## amorphous InGaZnO4 of low density (5.24 g/cm³), Zn atom (bonded to 5 O at 1.99 to 2.29 Å), defect-free, quenched sample 5
LAK on r2SCAN geometries results
remark: such values missed their lab check; a learned potential made the glass
⁶⁷Zn C_Q: 18.2 MHz